Computed values

At the r²SCAN+rVV10 level, CsScGeS₃ (P2₁/m) (absolute temperature 300 K) shows an a-axis lattice thermal conductivity of a single 100 nm grain of 0.71 W m-1 K-1, a lattice thermal conductivity κ_L of an individual 100 nm crystallite along the b axis of 2.6 W m-1 K-1 and an intragrain lattice thermal conductivity along c for a grain size of 100 nm of 0.77 W m-1 K-1.

At the DFT-r2SCAN level, Ba3Ir2O9 (R-3c) (at 300 K) shows an a-axis lattice thermal conductivity of a single 100 nm grain of 1.6 W m-1 K-1, a lattice thermal conductivity κ_L of an individual 100 nm crystallite along the b axis of 1.6 W m-1 K-1 and an intragrain lattice thermal conductivity along c for a grain size of 100 nm of 1.7 W m-1 K-1.

At the DFT-r2SCAN level, BiZn₂ScO₆ (R3) (absolute temperature 600 K) shows an a-axis lattice thermal conductivity of a single 100 nm grain of 1.6 W m-1 K-1, a lattice thermal conductivity κ_L of an individual 100 nm crystallite along the b axis of 1.6 W m-1 K-1 and an intragrain lattice thermal conductivity along c for a grain size of 100 nm of 1.6 W m-1 K-1.

According to DFT-r2SCAN, Ba3Ge2B6O16 (P-1) (at 600 K) has an a-axis lattice thermal conductivity of a single 100 nm grain of 1.4 W m-1 K-1, a lattice thermal conductivity κ_L of an individual 100 nm crystallite along the b axis of 0.83 W m-1 K-1 and an intragrain lattice thermal conductivity along c for a grain size of 100 nm of 1.5 W m-1 K-1.